## tetragonal In3PAs2 (I-4m2, #119), Pb atom occupying an In lattice site (next to 4 As), -1.5% equibiaxial strain parallel to (001), Pb doping level 6.67%
PBE+D3 results
computed gap between filled and empty levels: 0.000 eV

## (100) orthorhombic Ga2SeS surface (Pmn2_1, #31), t_film = 5.6 Å
HSE06@PBE results
electron affinity: 4.97 eV